Simulation summary

Task: estimate the r2SCAN result for the point defect H_i in YPdZn in P-62m.
Answer: E_bind (single H interstitial) 0.32 eV, volume occupied by a single inserted H atom 3.7 Å³ and change in total magnetization of the cell upon insertion of one H atom 0.00 μB